DFT results

LAK on r2SCAN geometries predicts that a Zn atom (neighbours O at 1.97 and 1.97 Å; H at 1.62 Å; nearest metal Ga at 2.74 Å; 1.22 Å from the defect) at an O vacancy holding one H (charge 0; as H on metal; the missing O was bonded to 1 Ga and 2 Zn; nearest metals Zn at 1.2 Å, Ga at 1.7 Å, Zn at 2.5 Å, Zn at 3.3 Å and Ga at 3.4 Å) in amorphous gallium-zinc oxide (1:2 Ga:Zn) (remark: a learned potential made the glass; it may ionize in a larger cell; this form is never the stable one in HSE06) has an atomic s spin population ρs in the PAW sphere of 0.008 electrons, a p spin population ρp inside the atom's PAW sphere of 0.048 electrons and a local d spin magnetization in the PAW sphere of 0.018 electrons. LAK on r2SCAN geometries predicts that an H atom (nearest O at 0.973 and 2.36 Å; its O has Ga at 2.07 Å (which has 5 O), Zn at 2.15 Å (4 O), In at 2.32 Å (5 O)) at interstitial H (charge 0; as a hydroxyl; nearest metals Ga at 2.4 Å, Zn at 2.6 Å, In at 2.7 Å, Ga at 3.2 Å and Zn at 3.2 Å) in a-InGaZnO₄ at a low density of 4.75 g/cm³ (remark: a learned potential made the glass; it may ionize in a larger cell) has an atomic s spin population ρs in the PAW sphere of 0.000 electrons. r²SCAN predicts that a Ga atom (neighbours O at 1.84, 1.86 and 1.96 Å; H at 1.55 Å; nearest metal Ga at 3.12 Å; 1.55 Å from the defect) at an O vacancy holding one H (charge 0; as H on metal; the missing O was bonded to 2 Ga and 1 Zn; nearest metals Ga at 1.8 Å, Ga at 1.8 Å, Ga at 3.5 Å, Zn at 3.6 Å and Zn at 3.6 Å) in amorphous gallium-zinc oxide (1:1 Ga:Zn) (remark: a learned potential made the glass; this form is never the stable one in HSE06) has an atomic s spin population ρs in the PAW sphere of 0.008 electrons, a p spin population ρp inside the atom's PAW sphere of 0.015 electrons and a local d spin magnetization in the PAW sphere of 0.011 electrons. r²SCAN predicts that an H atom (neighbours Zn at 1.86 Å (which has 3 O), In at 2.02 Å (5 O), In at 2.02 Å (2 O); nearest O at 2.70 and 2.71 Å) at an O vacancy holding one H (charge 0; as H on metal; the missing O was bonded to 2 In and 2 Zn; nearest metals In at 1.6 Å, In at 2.1 Å, Zn at 2.3 Å, Zn at 3.1 Å and Zn at 3.5 Å) in amorphous phase of In-Ga-Zn-O with 5:1:6 cation stoichiometry (remark: a learned potential made the glass; it may ionize in a larger cell; this form is never the stable one in HSE06) has an atomic s spin population ρs in the PAW sphere of 0.034 electrons.